{"formula": "trigonal BeTlSbCl6", "sg": "No. 143", "xc": "r2SCAN+rVV10", "distance between the nearest beryllium and chlorine atoms [Å]": 1.94, "distance between the nearest antimony and chlorine atoms [Å]": 2.39, "distance between the nearest thallium and chlorine atoms [Å]": 3.22}
{"formula": "zinc-blende gallium(III) arsenide", "case": "Pb substituting for Ga (PbGa)", "xc": "r2SCAN with HSE06 band edges", "E_ZPL (hole capture, initial charge 0) [eV]": 1.18, "E_rel (h⁺ capture at q = 0) [eV]": 0.14, "average phonon energy ⟨ħω⟩ for hole trapping at a defect of charge 0 [meV]": 26, "lower bound on the Huang–Rhys factor S for hole capture in charge state 0": 5.3, "classical barrier for nonradiative hole capture in charge state 0 [eV]": 2.03, "Eem (radiative h⁺ capture, initial charge 0) [eV]": 1.05}
{"formula": "Tm6UO12", "sg": "R-3", "case": "N on O's site, site 18f at 0.03 0.2 0.89", "xc": "r2SCAN with HSE06 band edges", "remark": "further charges may be stable", "no. of unpaired e⁻ (charge +3)": 0.00, "no. of unpaired e⁻ (charge +2)": 1, "no. of unpaired e⁻ (charge 0)": 1, "no. of unpaired e⁻ (charge -1)": 0.00}
{"formula": "Cu2Hg0.25Mn0.75GeS4", "sg": "No. 31", "case": "random substitutional alloy", "xc": "r²SCAN", "V/N [A^3/atom]": 19}